Compound & Space group & Functional & Calculated band gap [eV] & measured \\
\hline
MoGe2 & Pnma & DFT-PBEsol & 0.00 & MoGe2 (phase not stated): band gap = 0 eV (metallic, no gap) \\